Calculated properties

According to PBEsol+DMFT, VPd2Cu in Cmmm, No. 65 has a largest lasting magnetic moment of any d shell in the paramagnetic regime of 0.836 μ_B, an instantaneous d-shell moment (maximum over sites) of 2.135 μ_B and a m*/m_band of 1.543.
According to PBEsol+DMFT, Mn3Fe4 in R3m, No. 160 (remark: not the ground state) has a largest lasting magnetic moment of any d shell in the paramagnetic regime of 3.043 μ_B and an instantaneous d-shell moment (maximum over sites) of 3.363 μ_B.
At the PBEsol+DMFT level, half-Heusler TiPtGe in F-43m shows a largest lasting magnetic moment of any d shell in the paramagnetic regime of 0.041 μ_B and an instantaneous d-shell moment (maximum over sites) of 1.573 μ_B.
At the PBEsol+DMFT level, the (100) surface of SrMnNiGe2 in I-4m2 (6.2 Å film) shows a largest lasting magnetic moment of any d shell in the paramagnetic regime of 3.317 μ_B and an instantaneous d-shell moment (maximum over sites) of 3.487 μ_B.
At the PBEsol+DMFT level, a neutral Ag vacancy (VAg) in Ti2AgAl3 in Amm2, No. 38 (36 atoms per supercell) shows a largest lasting magnetic moment of any d shell in the paramagnetic regime of 0.428 μ_B and an instantaneous d-shell moment (maximum over sites) of 1.721 μ_B.
According to PBEsol+DMFT, the (010) face of PtNi2Cu3 in Cm, No. 8 (3.9-Å-thick slab) has a largest lasting magnetic moment of any d shell in the paramagnetic regime of 0.764 μ_B, an instantaneous d-shell moment (maximum over sites) of 1.039 μ_B and a m*/m_band of 3.010.
At the PBEsol+DMFT level, a neutral Zn vacancy (VZn) (site 3 of 3) in Mn2Zn5Ga in Pbam, No. 55 (32 atoms per supercell) shows a largest lasting magnetic moment of any d shell in the paramagnetic regime of 2.751 μ_B and an instantaneous d-shell moment (maximum over sites) of 3.057 μ_B.
At the PBEsol+DMFT level, a Fe substitutional on Mo (FeMo) in TiMoCoAl in F-43m, No. 216 (1 out of 8) shows a largest lasting magnetic moment of any d shell in the paramagnetic regime of 2.207 μ_B and an instantaneous d-shell moment (maximum over sites) of 2.526 μ_B.
At the PBEsol+DMFT level, the (110) face of MnFe3Ni in I4mm, No. 107 (3.9-Å-thick slab) shows a largest lasting magnetic moment of any d shell in the paramagnetic regime of 2.605 μ_B and an instantaneous d-shell moment (maximum over sites) of 3.105 μ_B.
At the PBEsol+DMFT level, a Fe substitutional on Mn (FeMn) in MnNi5Sb in P4/mmm, No. 123 (1 out of 4) shows a largest lasting magnetic moment of any d shell in the paramagnetic regime of 3.443 μ_B and an instantaneous d-shell moment (maximum over sites) of 3.620 μ_B.
At the PBEsol+DMFT level, a neutral Pt antisite on the Co site (PtCo) in ZrCoPt2 in I4/mmm, No. 139 (36 atoms per supercell) shows a largest lasting magnetic moment of any d shell in the paramagnetic regime of 1.275 μ_B and an instantaneous d-shell moment (maximum over sites) of 1.728 μ_B.
At the PBEsol+DMFT level, Ta2WMn in Fm-3m shows a largest lasting magnetic moment of any d shell in the paramagnetic regime of 0.324 μ_B and an instantaneous d-shell moment (maximum over sites) of 1.997 μ_B.
According to PBEsol+DMFT, ordered Fe2CoSi0.5Ge0.5 in P-4m2, No. 115 has a largest lasting magnetic moment of any d shell in the paramagnetic regime of 2.448 μ_B and an instantaneous d-shell moment (maximum over sites) of 2.675 μ_B.
At the PBEsol+DMFT level, TiBr2I in Ama2, No. 40 shows a largest lasting magnetic moment of any d shell in the paramagnetic regime of 0.650 μ_B, an instantaneous d-shell moment (maximum over sites) of 1.496 μ_B and a m*/m_band of 1.691.
According to PBEsol+DMFT, MnAu2Ag in I-4m2, No. 119 has a largest lasting magnetic moment of any d shell in the paramagnetic regime of 3.935 μ_B and an instantaneous d-shell moment (maximum over sites) of 4.007 μ_B.
At the PBEsol+DMFT level, a Ta substitutional on W (TaW) (next to 6 Ti and 8 W) in Ti2W5 in R-3m, No. 166 (dopant: Ta, 20%) shows a largest lasting magnetic moment of any d shell in the paramagnetic regime of 0.115 μ_B and an instantaneous d-shell moment (maximum over sites) of 1.595 μ_B.